Calculated properties

At the HSE06 level, an As vacancy near the interface of pseudomorphic Al0.25Ga0.75As on GaAs(001) (3.5 Å into the GaAs from interface 1, at a site bonded to 4 Ga) (remark: one site in one model; a metastable level; this method missed its lab check) shows a Franck–Condon (vertical) charge transition level, +3 → +2, above the GaAs valence band edge of 0.42 eV, an E_relax after vertical transition (+3 → +2) of 0.33 eV and a total mass-weighted displacement, +3/+2 of 5.2 amu^½ Å.
At the B3LYP-D4/C-PCM level, the aqueous cleavage of the Si-Ge bond of SiH(GeH3)(OH)-GeH3 (a cluster model of SiGe) by HF2⁻ with NH4⁺ (3 further explicit waters, etchant at 1 mol/L, its parts already together, associative path) (remark: this method missed its lab check; ωB97M-V's barriers for Ge and SiGe are far above those from measured etch rates) shows an increase in Gibbs energy at 25 °C across the pair of points setting the barrier in ωB97M-V of 63.0 kJ/mol.
At the r²SCAN level, an In atom (bonded to 6 O; 3.18 Å from the defect) at interstitial H (charge +1; as a hydroxyl; nearest metals In at 2.3 Å, Ga at 2.4 Å, Ga at 2.7 Å, In at 3.0 Å and In at 3.2 Å) in amorphous indium-gallium oxide (2:1 In:Ga) (remark: such values missed their lab check, which had only other elements; a learned potential made the glass) shows a ¹¹⁵In C_Q of 213 MHz and a η (EFG) of 0.75.
At the r²SCAN level, a Zn atom (bonded to 4 O; 2.70 Å from the defect) at interstitial H (charge -1; as a hydroxyl; nearest metals Ga at 2.5 Å, Zn at 2.7 Å, In at 2.7 Å, Ga at 3.0 Å and In at 3.0 Å) in amorphous oxide with a metal composition of In:Ga:Zn = 1:4:1 (remark: such values missed their lab check; a learned potential made the glass; it may ionize in a larger cell; metals trap two of the electrons, and in HSE06 such forms are almost never as stable as charge +1; includes a lasting rearrangement of the glass) shows a nuclear quadrupole coupling constant C_Q of ⁶⁷Zn of 34.4 MHz and a η (EFG) of 0.29.
According to HSE06, a nitrogen dopant on an oxygen site next to a hydrogen interstitial defect in alpha-quartz germania (space group P3₁21, No. 152) (charge +1, spin 1/2, about C1 symmetry, nucleus: O with 2 Ge at 1.74 to 1.75 Å, 3.27 Å from the atom with the most spin) has a ¹⁷O HFC principal value A_ii (lowest in magnitude) of -1.83 MHz, a principal component of A(¹⁷O) with the second-largest magnitude of -1.88 MHz, an oxygen-17 hyperfine interaction tensor eigenvalue farthest from zero of -6.34 MHz and a core correction A_1c to the ¹⁷O Fermi-contact hyperfine coupling of 0.99 MHz.
At the rev-vdW-DF2 level, Al(N(CH₃)₂) adsorbed on Al/Ru-terminated RuAl(110) shows a shortest adsorbate-to-substrate Al–Ru bond distance of 2.47 Å, a minimum Al-Al bond length between adsorbate and surface of 2.84 Å, an intramolecular Al–N bond length of the adsorbed species of 1.79 Å and an intramolecular C–N bond length of the adsorbed species of 1.45 Å.
According to HSE06, interstitial Cl in zinc-blende ZnS (space group F-43m) (in the lowest form on its migration path) (remark: a rival form or path lies close; not checked against measurements) has a relaxation volume in charge state +1 with the Fermi level at the valence band maximum of 30.3 Å^3 and a relaxation volume for q = +1, E_F at the CBM of 40.4 Å^3.
At the r2SCAN on r2SCAN+rVV10 geometries level, a C atom (bonded to 3 H and C; C-C 1.53 Å) of intact adsorbed ZnEt2 on Ru(0001), with a quarter layer of O in hcp hollows (2×2) (coverage 0.57 per nm²) (remark: at best metastable, as a reacted form is lower) shows a ground-state partial charge on C from Bader analysis of 0.02 e, a Bader charge of C with the core hole (hole charge included) of -1.08 e and a Bader electron gain ΔN of the adsorbate in response to core ionization (overestimates the transferred charge) of 0.34.